{"formula": "ZnSc2In", "sg": "Pmmm", "xc": "DFT (r2SCAN)", "E_form [eV/atom]": -0.50}
{"formula": "ZnNb2Cl6", "sg": "#12", "xc": "HSE06+D3(BJ)", "density of states N(E) averaged over approximately E_F ± 0.2 eV [states/eV per atom]": 0.246, "Voigt–Reuss–Hill shear modulus [GPa]": 22.82, "isotropic Young's modulus in the Voigt–Reuss–Hill (VRH) scheme [GPa]": 57.76, "Poisson's ratio from the Hill-averaged bulk and shear moduli": 0.265}